Computed values

ScAl2CNO (space group R-3m), +3% uniaxial strain along [11-20], other dimensions held | HSE06 | calculated direct band gap: 1.875 eV | strain energy: 11.74 meV/atom | stress along the uniaxial loading direction (positive for tension): 11.02 GPa